Within PBEsol, Hf8Cr (#139) is found to have an atomic volume of 20.3 Å³/atom.
vacancy-ordered double perovskite cesium tellurium iodide was studied in CHGNet 0.3.0 (machine-learned potential), where its atomic volume equals 48.0 Å³/atom.
Ta6PdPt (#200) (+1.6% uniaxial deformation along [111]) was studied in BEEF-vdW, where its atomic volume equals 17.7 Å³/atom.
HfAu2 (#139) (at p = 3 GPa) was studied in r2SCAN, where its atomic volume equals 18.0 Å³/atom.